Computed values

## 5-fold site on the GaF3(01-12) surface, reaction Ga(acnac)2* + F* + Hacnac(g) → Ga(acnac)3* + HF(g) (acnac = 4-iminopent-2-en-2-olate) at a top Ga atom (originally bonded to 5 F), 2.01 nm² supercell
HSE06-D3(BJ)//r2SCAN+rVV10 results
remark: not checked against measurements; a state may be metastable
reaction energy of the ligand's uptake: 0.25 eV

## fluorinated (010)-oriented beta-phase Ga2O3, fluorine areal density 11.6×10¹⁴ cm⁻², reaction Ga* + F* + NH3(g) → Ga(NH2)* + HF(g) at a top Ga atom (originally bonded to 3 F and 2 O), 1.37 nm² supercell
r2SCAN+rVV10 results
remark: not checked against measurements; the surface is metastable, as it has a lower form
reaction energy of the ligand's uptake: -0.44 eV

## GaN (0001) slab carrying 0.75 F per top Ga, reaction Ga* + F* + H(Me2amd)(g) → Ga(Me2amd)* + HF(g) (Me2amd = N,N'-dimethylacetamidinate) at a top Ga atom (originally bonded to 3 N and 3 F), 1.40 nm² supercell
RPBE//r2SCAN+rVV10 results
remark: not checked against measurements; the polar slab has an unscreened field
reaction energy of the ligand's uptake: -0.82 eV

## AgCl(100) facet, reaction Ag* + Cl* + HI(g) → AgI* + HCl(g) at a top Ag atom (originally bonded to 4 Cl), 1.81 nm² supercell
r2SCAN+rVV10 results
remark: not checked against measurements; the whole slab distorted, so it may not be the real surface
reaction energy of the ligand's uptake: -0.69 eV

## ZnF2(110), reaction Zn* + PEt3(g) → Zn(PEt3)* at a top Zn atom (originally bonded to 5 F), 1.65 nm² cell
ωB97M-V//r2SCAN+rVV10 results
remark: not checked against measurements
reaction energy of the ligand's uptake: -2.12 eV

## fluorinated monoclinic HfO2(-111), with 18.3 F per nm², reaction Hf(CH3CN)* + CH3CN(g) → Hf(CH3CN)2* at a top Hf atom (originally bonded to 6 F; already out on the surface, 6.3 Å from its lattice site), in a rebuilt form of the surface, 1.31 nm² cell
rev-vdW-DF2//r2SCAN+rVV10 results
remark: not checked against measurements; the surface has many rebuilt forms, and lower ones may exist; the surface is metastable, as it has a lower form
reaction energy of the ligand's uptake: -1.53 eV

## β-ZrF4(100), reaction Zr(CH3CN)* + CH3CN(g) → Zr(CH3CN)2* at a top Zr atom (originally bonded to 6 F), 1.54 nm² cell
HSE06-D3(BJ)//r2SCAN+rVV10 results
remark: not checked against measurements
reaction energy of the ligand's uptake: -0.89 eV

## F-covered bixbyite Y2O3(111) with 3.1 F atoms per nm², reaction Y* + PMe3(g) → Y(PMe3)* at a top Y atom (originally bonded to 3 O and 3 F), 1.94 nm² supercell
RPBE//r2SCAN+rVV10 results
remark: not checked against measurements; a state may be metastable
reaction energy of the ligand's uptake: 0.07 eV

## HfF4(-111) facet, reaction Hf* + F* + SiCl4(g) → HfCl* + SiFCl3(g) at a top Hf atom (originally bonded to 6 F), 1.78 nm² supercell
RPBE//r2SCAN+rVV10 results
remark: not checked against measurements
reaction energy of the ligand's uptake: -0.16 eV

## chlorinated monoclinic HfO2(-111), with 9.2 Cl per nm², reaction Hf* + Cl* + NH3(g) → Hf(NH2)* + HCl(g) at a top Hf atom (originally bonded to 4 O and 3 Cl), 1.31 nm² cell
HSE06-D3(BJ)//r2SCAN+rVV10 results
remark: not checked against measurements; a state may be metastable; includes the strain of a crowded layer; may include a rearrangement of the surface
reaction energy of the ligand's uptake: 0.24 eV

## (0001) surface of fluorinated α-Al2O3, 10.2 F atoms/nm², reaction Al* + en(g) → Al(en)* (en = ethylenediamine) at a top Al atom (originally bonded to 3 F and 3 O), after surface restructuring, in a cell of 1.37 nm²
ωB97M-V//r2SCAN+rVV10 results
remark: not checked against measurements; a state may be metastable; the surface has many rebuilt forms, and lower ones may exist
reaction energy of the ligand's uptake: -3.36 eV

## InF3(01-12), reaction In* + F* + Hdmae(g) → In(dmae)* + HF(g) (dmae = 2-dimethylaminoethoxide) at a top In atom (originally bonded to 6 F), 1.17 nm² cell
RPBE//r2SCAN+rVV10 results
remark: not checked against measurements
reaction energy of the ligand's uptake: 0.18 eV

## YF3(010) facet, reaction YBr2* + F* + HBr(g) → YBr3* + HF(g) at a top Y atom (originally bonded to 8 F), 1.66 nm² supercell
rev-vdW-DF2//r2SCAN+rVV10 results
remark: not checked against measurements
reaction energy of the ligand's uptake: 0.19 eV

## SnF4(001) facet, reaction SnI2* + F* + HI(g) → SnI3* + HF(g) at a top Sn atom (originally bonded to 6 F), 1.65 nm² supercell
r2SCAN+rVV10 results
remark: not checked against measurements; a state may be metastable
reaction energy of the ligand's uptake: 0.16 eV

## (110) surface of α-PdCl2, reaction Pd* + Cl* + HI(g) → PdI* + HCl(g) at a top Pd atom (originally bonded to 4 Cl), 1.55 nm² supercell
HSE06-D3(BJ)//r2SCAN+rVV10 results
remark: not checked against measurements
reaction energy of the ligand's uptake: -0.74 eV

## a-SiO2 with 1.4 free OH/nm², reaction Si* + H(Me2amd)(g) → Si(Me2amd)* + H* (on O) (Me2amd = N,N'-dimethylacetamidinate) at a top Si atom (originally bonded to 4 O), 1.45 nm² supercell
HSE06-D3(BJ)//r2SCAN+rVV10 results
remark: not checked against measurements; another Si also takes a fifth neighbour, which the equation doesn't show; one patch of a glass that a learned potential made; the site is in a strained three-membered ring; the surface is metastable, as it has a lower form
reaction energy of the ligand's uptake: -1.97 eV